Calculated properties

r²SCAN on r²SCAN+rVV10 geometries predicts that a Hf atom (bonded to 4 Br, and to 2 O of the surface) of intact adsorbed HfBr4 on α-cristobalite SiO2(101) with 4.9 single silanols per nm² (coverage 0.61 per nm²) has an atoms-in-molecules (AIM) charge on Hf in the ground state of 2.33 e, a Bader charge on Hf in the core-hole state, including the charge of the hole of 2.25 e and an increase in the adsorbate's Bader electron population with the core hole (an overestimate of the charge transfer) of 0.17.